Simulation summary

amorphous SiO2 with 4.1 OH per nm², reaction [C2H3O2]* + HfCp2Me2 → Me* + [C2H3O2]Hf(C5H5)2Me (HfCp2Me2 = bis(cyclopentadienyl)dimethylhafnium) at a full inhibitor layer of acetic acid (bound by AcOH + OH* → C2H3O2* + H2O; 3.4 per nm²), 1.45 nm² cell, gas at 10 Pa by transition-state theory on HSE06-D3(BJ)//r²SCAN+rVV10 (remark: not checked against measurements; a higher saddle may lie on the way; an unconfirmed saddle; one patch of a glass that a learned potential made; the separated products may be too high; the slab has a lower form; with estimated vibrations) => log10 of the net rate per site in s⁻¹ at 150 °C, for this reaction in the absence of competing ones -6.5, log10 of the net rate per site in s⁻¹ at 250 °C, for this reaction in the absence of competing ones -5.6, log10 of the net rate per site in s⁻¹ at 350 °C, for this reaction in the absence of competing ones -5.0
pristine TiN(100), reaction Mo(PhEt)2 → C16H19Mo* + H* (by C-H scission, on the surface's metal atoms; Mo(PhEt)2 = bis(ethylbenzene)molybdenum), 1.16 nm² cell, gas at 10 Pa by transition-state theory on optB88-vdW//r²SCAN+rVV10 (remark: r2SCAN+rVV10 missed its lab check on sticking probabilities; a structure isn't fully relaxed; assumes that the H is carried off; crowded by its periodic images) => log10 of the net rate per site in s⁻¹ at 150 °C, for this reaction in the absence of competing ones -0.4, log10 of the net rate per site in s⁻¹ at 250 °C, for this reaction in the absence of competing ones 0.1, log10 of the net rate per site in s⁻¹ at 350 °C, for this reaction in the absence of competing ones -0.2, log10 of the net rate per site in s⁻¹ at 450 °C, for this reaction in the absence of competing ones -0.4